DFT results

| crystal | case | theory | remark | result |
|---|---|---|---|---|
| α-cristobalite SiO2(101) with 4.9 single silanols per nm² | reaction B-O-H* + Sn(NMe2)4 → B-O-Sn(NMe2)3* + HNMe2 (next cycle's ligand exchange; following O-H* + BCl3 → O-BCl2* + HCl and then O-BCl2* + H2O → O-BCl(OH)* + HCl and then O-BCl(OH)* + H2O → O-B(OH)2* + HCl; the grafted B is bonded to one O of the surface), 1.63 nm² cell | r2SCAN+rVV10 | - | saddle-point distance R(H···N) of the bond formed in the reaction 1.36 Å; saddle-point distance R(Sn···O) of the bond formed in the reaction 2.32 Å; TS bond length of the scissile O-H bond 1.18 Å; TS bond length of the scissile Sn-N bond 2.15 Å; saddle-point imaginary-mode frequency (lower bound) 941 cm-1 |
| hydroxylated rutile SnO₂(110) at terminal and bridging OH coverages of 4.7 and 4.7 per nm² | reaction O-H* + Sn(hmds)2 → O-Sn(hmds)* + SiMe3(NHSiMe3) (first ligand exchange; hmds = bis(trimethylsilyl)amido), in-plane supercell area 1.29 nm² | r2SCAN+rVV10 | crowded by its periodic images; other bonds change too; sensitive to the slab's thickness | R(H-N) in the transition-state geometry, new bond 1.53 Å; R(Sn-O) in the transition-state geometry, new bond 2.08 Å; TS bond length of the O–H bond that is cleaved 1.10 Å; TS bond length of the Sn–N bond that is cleaved 2.29 Å; lower bound on the imaginary mode frequency at the first-order saddle point 343 cm-1 |
| hydroxylated α-phase Al₂O₃(0001) at 15.3 bridging OH per nm² | reaction O-Zr(NEtMe)3* + H2O → O-Zr(NEtMe)2(OH)* + HNEtMe (co-reactant's ligand exchange; following O-H* + Zr(NEtMe)4 → O-Zr(NEtMe)3* + HNEtMe; the grafted Zr is bonded to one O and two OH of the surface), A_cell = 1.37 nm² | r2SCAN+rVV10 | the saddle covers only part of the step | saddle-point distance R(H···N) of the bond formed in the reaction 1.11 Å; saddle-point distance R(Zr···O) of the bond formed in the reaction 3.17 Å; TS bond length of the scissile O-H bond 1.46 Å; TS bond length of the scissile Zr-N bond 2.40 Å |